Simulation summary

Formula  Space group  System  Theory  Remark  Result
4H-silicon carbide  P6<sub>3</sub>mc  K<sub>Si</sub>, 4H polytype, quasi-cubic (k) Si site, charge +1, 2 unpaired electrons  GGA-PBEsol  from a small supercell, whose images affect the defect strongly; one k-point may split these falsely by several percent  on-site force constant of K (softest direction) 7.6 eV/Å²; on-site force constant of K (intermediate direction) 9.2 eV/Å²; on-site force constant of K (stiffest direction) 10.0 eV/Å²
gas-phase reaction CH2CCHCHCHCCH → CHCCHCCHCCH + H2  -  -  r²SCAN-D4//PBE0-D3(BJ)  not checked against measurements  reaction enthalpy at 298 K 218.7 kJ/mol
anatase TiO<sub>2</sub> with 4 Ti replaced by Sb and 1 Ti vacancy per 12 f.u.  -  lowest arrangement found, stress-free, space group P1, the ideal anatase cell's axes a ≤ b  r²SCAN+rVV10  not checked against measurements  lattice constant a 3.848 Å; lattice constant b 3.860 Å; lattice constant c 9.582 Å; volume per formula unit 35.58 Å³; largest deviation of a cell angle from 90° 0.3 degrees
amorphous InGaZnO_x (In/Ga/Zn molar ratio 5/1/3)  -  In atom (neighbours O at 2.11, 2.16, 2.17, 2.18, 2.29 and 2.30 Å; nearest metal Zn at 3.25 Å; 5.13 Å from the defect) at an O vacancy with one H 2.3 Å away (charge 0; as H on metal; the missing O was bonded to 3 In and 1 Zn; the metals nearest to the vacant site are In at 1.9 Å, In at 2.0 Å, In at 2.7 Å, Zn at 2.7 Å and In at 3.4 Å)  LAK on r²SCAN geometries  a learned potential made the glass; the structure isn't a minimum in HSE06; this form is never the stable one in HSE06  net s spin on the atom (in its PAW sphere) 0.002 electrons; net p spin on the atom (in its PAW sphere) 0.002 electrons; net d spin on the atom (in its PAW sphere) 0.001 electrons